Crystal	System	Method	Remark	Length of the new S-Hf bond in the product [Å]
chlorinated monoclinic HfO2(-111), with 2.3 terminal Cl and 6.9 bridging Cl per nm²	reaction Cl* + BuSH → SBu* + HCl (BuSH = butanethiol), 1.31 nm² cell	r2SCAN+rVV10	includes the strain of a crowded layer	2.49